First-principles data

Formula; Case; Theory; Remark; Bond length Pt-H [Å]; Shortest bond length Pt-Pt [Å]; Longest bond length Pt-Pt [Å]
pristine platinum (111) substrate; "surface Pt atom (bonded to H and 9 Pt; level with the adsorbate-free surface's top heavy atom; one of 5 alike) beside reacted AsH3 (split into As (on Pt) and 3 × H (on Pt)), adsorbate coverage of 0.94 per nm²"; r2SCAN+rVV10; other products may be lower; 1.85; 2.72; 2.84